When SrHOCl (space group P63mc, No. 186) is calculated with mBJ, the electron band mass is 0.51 m0.
When K3RbHgP2 (space group R3m) is calculated with TASK, the electron band mass is 1.14 m0.
When the Li-Nb-Rh-Tl compound LiNbRhTl (space group F-43m, No. 216) is calculated with LDA, the electron band mass is 0.34 m0.
We ran HSE06+D3(BJ) on C10H6F6N2O2 (space group P-1, No. 2) (remark: doubtful) and found that its electron band mass is 2.19 m0.
When the rubidium iridium sulfide RbIrS2 (space group P63/mmc, No. 194) is calculated with WC, the electron band mass is 0.37 m0.
When Ga3AlBN5 (space group R3m) is calculated with HSE, the electron band mass is 0.28 m0.
When N (space group P63/mmc, No. 194) (ε_biax = -2% in the (0001) plane) is calculated with LDA, the electron band mass is 1.46 m0.
When the titanium tin platinum sulfide TiSnPtS6 (space group P3m1, No. 156) is calculated with LDA (remark: doubtful: the gap is so narrow that the bands may be inverted), the electron band mass is 0.83 m0.
When SrScAgTe3 (space group P21/m) is calculated with WC, the electron band mass is 0.44 m0.
When In5BiSe9 (space group Cm) is calculated with r²SCAN+D3(BJ), the electron band mass is 0.40 m0.
When C2H6Zn (space group P21/c, No. 14) (at 3 GPa) is calculated with rMGGAC, the electron band mass is 0.91 m0.
We ran GGA-PBEsol on In2AlGa2P4As (space group Cm, No. 8) and found that its electron band mass is 0.09 m0.
We ran r²SCAN on the ytterbium yttrium oxide YbYO4 (space group Cm, No. 8) (remark: doubtful) and found that its electron band mass is 1.19 m0.
We ran rev-vdW-DF2 on InGaSSe (space group P63mc, No. 186) and found that its electron band mass is 0.11 m0.
When C10ZnMn2O10 (space group P-1, No. 2) is calculated with TASK (remark: doubtful), the electron band mass is 3.05 m0.
We ran SCAN+rVV10 on beta-cristobalite SiO2 (space group I-42d, No. 122) (ε_biax = +1.2% in the (100) plane) and found that its electron band mass is 0.55 m0. Experimentally, SiO2 (amorphous) has an electron mass of 0.5 m_e (film, tunnelling effective mass, thermally grown thin oxide, Fowler-Nordheim tunnelling).
We ran r²SCAN on Mg7S5Se2 (space group R-3m, No. 166) and found that its electron band mass is 0.34 m0.
We ran GGA-PBEsol on BeCdSnO4 (space group P-42c) and found that its electron band mass is 0.24 m0.
When In3Y4BN8 (space group P3m1, No. 156) (at 5 GPa) is calculated with LAK, the electron band mass is 0.16 m0.
We ran HSE on rhombohedral In2O3 (remark: doubtful: the differences between the cells may be largely numerical noise or rounding) and found that its electron band mass is 0.20 m0. When In2O3 (Ia-3) is measured, the electron mass is 0.3 m_e (crystalline).
When the lutetium nickel oxide Lu2NiO4 (space group Fmmm, No. 69) is calculated with HISS, the electron band mass is 0.38 m0.
When Ca2TeSO8 (space group P-4m2) is calculated with GGA-PBEsol, the electron band mass is 2.46 m0.
We ran LDA (VWN) on Ag2TeI6 (space group R-3, No. 148) (remark: doubtful) and found that its electron band mass is 1.00 m0.
We ran GGA-PBEsol on Ag2CdSiSe4 (space group I-42m, No. 121) and found that its electron band mass is 0.06 m0.
When PtSi2O4 (space group P21/c) (-2% uniaxial strain along [100]) is calculated with r²SCAN+rVV10, the electron band mass is 0.66 m0.
When Mg2Mn4Se4TeS (space group Cm, No. 8) is calculated with HSE (remark: doubtful), the electron band mass is 0.89 m0.
When CsCl-type CsBr (space group Pm-3m) (-2.4% biaxial strain in the (110) plane) is calculated with r²SCAN, the electron band mass is 0.33 m0.
When C3H6N8O6 (space group P-1, No. 2) (at 2 GPa) is calculated with PBEsol+D3(BJ), the electron band mass is 5.65 m0.
We ran GGA-PBEsol on the lanthanum zirconium oxide La2Zr2O7 (space group Fd-3m, No. 227) (ε_biax = +2% in the (001) plane) and found that its electron band mass is 0.93 m0.
We ran PBEsol+D3(BJ) on Cd3PCl3 (space group Pm) and found that its electron band mass is 0.22 m0.
When scheelite LuNbO4 (space group I41/a) is calculated with BEEF-vdW, the electron band mass is 2.18 m0.
We ran HSE06+D3(BJ) on C10H8BrN3O2 (space group P21/m) (-2% biaxial strain in the (001) plane) (remark: doubtful) and found that its electron band mass is 7.15 m0.